Simulation summary

DFT-PBEsol gives the (11-20) surface of ScAl2 (space group P6/mmm) (13.4 Å film) a WF of 4.4 eV.

DFT (LDA) predicts that tetragonal VNi2Ga (110) (space group P4/mmm, no. 123) (slab thickness = 3.7 Å) has a WF of 4.5 eV.